[LAK on r²SCAN geometries] underdense amorphous InGaZnO₄ of density 5.53 g/cm³, Ga atom (bonded to 4 O; 3.77 Å from the defect) at an O vacancy (charge +2; the missing O was bonded to 1 In, 1 Ga and 1 Zn; nearest metals Ga at 2.0 Å, Zn at 2.1 Å, In at 2.3 Å, Ga at 2.6 Å and Ga at 3.3 Å) (remark: such values missed their lab check; a learned potential made the glass; includes a lasting rearrangement of the glass): ⁷¹Ga quadrupole coupling C_Q (eQV_zz/h) = -16.5 MHz